SnSb2O6 [No. 15], -2.4% biaxial strain in the (001) plane
functional: SOGGA11
energy relative to the unstrained cell: 11.21 meV/atom
mean in-plane stress, positive in tension: -5.264 GPa

chalcopyrite AgAlS2 [No. 122], +1% biaxial strain in the (100) plane
functional: BEEF-vdW
energy relative to the unstrained cell: 0.815 meV/atom
mean in-plane stress, positive in tension: 0.625 GPa

Zn4InAlO7 [No. 194], -1.6% uniaxial strain along [1-100]
functional: DFT-r2SCAN
energy relative to the unstrained cell: 1.380 meV/atom
uniaxial stress, positive in tension: -2.390 GPa

W3Si2 [No. 127], +2% biaxial strain in the (001) plane, other dimensions held
functional: PET-OMat-S (machine-learned potential)
energy relative to the unstrained cell: 16.70 meV/atom
mean in-plane stress, positive in tension: 8.867 GPa

In4Se3 [Pnnm], +5.4% shear strain between [010] and [001]
functional: DFT-r2SCAN
energy relative to the unstrained cell: 6.082 meV/atom
shear stress: 1.248 GPa

ZrSnTe4 [No. 36], +2.25% uniaxial strain along [010]
functional: rev-vdW-DF2
energy relative to the unstrained cell: 1.044 meV/atom
uniaxial stress, positive in tension: 0.472 GPa

CuFeBr2I2 [No. 1], -2% biaxial strain in the (010) plane
functional: PET-OMat-S (machine-learned potential)
energy relative to the unstrained cell: 1.572 meV/atom
mean in-plane stress, positive in tension: -0.357 GPa

SrPd4O8 [No. 166], -1.5% biaxial strain in the (0001) plane
functional: PET-MAD-S 1.6 (machine-learned potential)
energy relative to the unstrained cell: 5.544 meV/atom
mean in-plane stress, positive in tension: -4.108 GPa